First-principles data

Task: estimate the r2SCANh result for C6H6BrN (space group P21/m).
Answer: calculated minimum direct band gap 4.718 eV

Q: What does rev-vdW-DF2 give for Ga2InSe2Te (space group P3m1, no. 156) ((0001)-plane biaxial strain: -2%)?
A: The strain energy per atom is 6.317 meV atom⁻¹ and the average in-plane stress (σ_xx + σ_yy)/2 (tensile > 0) is -1.794 GPa.

Task: estimate the DFT (LDA) result for C18H12N4 (space group P-1) (at 1.5 GPa).
Answer: conduction-band effective mass 0.97 m_e

Task: estimate the MACE-MPA-0 (machine-learned potential) result for barium yttrium tantalate (space group P4/mmm, no. 123).
Answer: volume 15.8 Å³/atom

Task: estimate the SevenNet-0+D3(BJ) (machine-learned potential) result for VNO5 (space group P4/nmm).
Answer: G_VRH 47.72 GPa, VRH Young's modulus 119.9 GPa, elastic stiffness coefficient c11 327.1 GPa, elastic stiffness coefficient c12 112.6 GPa, elastic stiffness coefficient c13 22.02 GPa and elastic stiffness coefficient c33 55.30 GPa

Task: estimate the DFT-r2SCAN result for CoNb2Ru5Ta2 (space group P-1, no. 2).
Answer: heat of formation -0.28 eV atom⁻¹

Q: What does DFT-PBEsol give for AgCuO3Sb (space group Pc, no. 7) (at the lattice parameters of CuAgBiO3) (remark: doubtful)?
A: The conduction-band effective mass is 2.13 m_e.

Task: estimate the DFT-PBEsol result for Li2LuS4Y (space group I-4m2, no. 119).
Answer: median optical excitation energy 5.585 eV